Calculated properties

amorphous InGaZnO4, In atom (with a share of the trapped electrons; neighbours O at 2.08, 2.17 and 2.26 Å; nearest metal Ga at 2.64 Å; 1.57 Å from the defect) at an O vacancy holding one H (charge -1; as H on metal; the missing O was bonded to 1 In, 1 Ga and 1 Zn; nearest metals In at 1.6 Å, Ga at 1.7 Å, Zn at 2.5 Å, Zn at 2.7 Å and Ga at 3.7 Å)
functional: HSE06 ΔSCF on r²SCAN geometries
remark: not checked against measurements; a learned potential made the glass; metals trap two of the electrons, and in HSE06 such forms are almost never as stable as charge +1; without the cell's charged background, about 0.2 eV higher per unit of positive charge
core-level In 3d binding-energy shift (relative to its element's mean in the defect-free film): -0.09 eV

α-alumina (R-3c), aluminum-site vacancy, charge -1, spin 1, about C1 symmetry, nucleus: O with 3 Al at 1.77 to 1.84 Å, 3.12 Å from the atom with the most spin
functional: r²SCAN on HSE06 geometries
net spin on the atom (in its Voronoi cell): 0.107 electrons

initially unpassivated nickel (111) surface with sulfur adsorbed to an areal density of 9.6 atoms/nm², 0.62 nm² cell
functional: r²SCAN+rVV10
remark: a rebuilt layer, which a real surface needn't reach; its electronic state is in doubt
mean Bader charge (added S bonded to 4 Ni): -0.56 e
mean S-Ni bond length (added S bonded to 4 Ni): 2.207 Å

elementary step *Ir(hfac)(CO)2 → *Ir(CO)2 + *hfac over Ir(111), hfac: hexafluoroacetylacetonate
functional: optB88-vdW//rev-vdW-DF2
remark: the same calculation in rev-vdW-DF2 missed its lab check; DFT didn't follow the whole path
activation barrier from the adsorbed reactant: 0.87 eV
energy of the transition state relative to the gas-phase reactant: -1.97 eV

pair of neutral Sb and La atoms in vacuum, lowest electronic state found, head-on collision, by centre-of-mass energy
functional: scalar-relativistic MP2
remark: not checked against measurements
distance of closest approach (at 1000 eV): 0.745 Å
distance of closest approach (at 3000 eV): 0.536 Å

gaseous WF6(OMe2)
functional: PBE0-D3(BJ)
dipole moment: 1.51 D
HOMO energy: -7.60 eV
calculated HOMO-LUMO gap: 3.32 eV
zero-point energy: 249.8 kJ/mol
standard entropy at 298 K: 505 J/(mol K)
harmonic wavenumber of the strongest infrared band: 713 cm-1

OH/NH-terminated β-Si3N4(0001) (6.0 OH/nm², 6.0 NH/nm²), etch step (*N)SiF3 + H2O(g) → *NH + SiF3(OH)(g) (H2O breaking the last Si-N back bond; once the site has reacted with 2 HF), 1.50 nm² cell
functional: transition-state theory on RPBE//r²SCAN+rVV10
remark: r2SCAN+rVV10 missed its lab check on barriers; the surface is metastable, as it has a lower form
log10 of the rate of crossing the barrier in s⁻¹ (from the gas at 1 Torr, per free site, 25 °C): -22.9
log10 of the rate of crossing the barrier in s⁻¹ (from the gas at 1 Torr, per free site, 250 °C): -12.5
log10 of the rate of crossing the barrier in s⁻¹ (from the gas at 1 Torr, per free site, 600 °C): -6.8

wurtzite Al0.75Sc0.25N with Ca on 2.08% of the cation sites and Hf on 2.08% of the cation sites, stress-free, one quasi-random Al34Sc12HfCaN48 cell, single domain
functional: DFT (LDA)
remark: not checked against measurements
piezoelectric constant e33: 2.48 C/m²
piezoelectric constant e31: -0.76 C/m²
piezoelectric constant e15: -0.32 C/m²
piezoelectric constant e31,f of a clamped film: -2.27 C/m²